Computed values

| crystal | symmetry | case | theory | remark | result |
|---|---|---|---|---|---|
| RbO₂ | #15 | (010) slab, 6.8 Å film | LDA | - | electronic density of states near the Fermi level (within about 0.2 eV) 1.403 states/eV per atom |
| SnHf₂ | #140 | Ge_Sn, 1 in 8 | PBEsol | - | ΔE_sub -1.0 eV |
| PtZr₅ | #65 | - | r2SCAN | - | V/N 21 Å^3/atom |
| NpSi | #63 | (001) slab, 17.0 Å film | r2SCAN | - | average nearest-neighbor distance ⟨dNN⟩ 2.367 Å; distance between the top and bottom atomic planes of the slab 15.87 Å; min. internuclear distance 2.290 Å |
| Co3PdNi | Cmcm | - | LDA (VWN) | - | total magnetic moment per atom 1.2 Bohr magnetons per atom |
| W₃Nb | #131 | Sn_Nb, 1 in 8 | HSE12s | - | electronic density of states near the Fermi level (within about 0.4 eV) 0.466 states/eV per atom |
| CuZrSi₂ | #129 | Au_Cu, 1 in 8 | PBEsol | - | ΔE_sub 0.4 eV |
| ordered Ta₀.₅Nb₁.₅Ru | #38 | - | r2SCAN | - | Debye temperature from elastic wave velocities 324.7 K |
| Sn₃MgCa₄ | #15 | Nᵢ×, 32-atom cell | r2SCAN | - | electronic density of states near the Fermi level (within about 0.4 eV) 0.541 states/eV per atom |
| Ti₃S | #63 | - | N12 | - | electronic density of states near the Fermi level (within about 0.4 eV) 0.909 states/eV per atom |
| ZrHfI₄Cl₂ | #5 | - | LDA | doubtful: it includes the strain energy of another functional's geometry | ΔEf -1.6 eV atom⁻¹ |
| NaHF₂ | #58 | Hg_Na, 1 in 8 | PBE0 | - | calculated largest energy gap near the Fermi level 3.840 eV; calculated energy separation between the highest filled and lowest empty states 2.213 eV; total spin magnetic moment of the cell 1 Bohr magnetons; highest spin moment of any atom 0.526 Bohr magnetons |